{"compound": "TlCeS2", "space_group": "R-3m", "method": "r2SCAN+rVV10", "conduction-band effective mass [m0]": 5.20}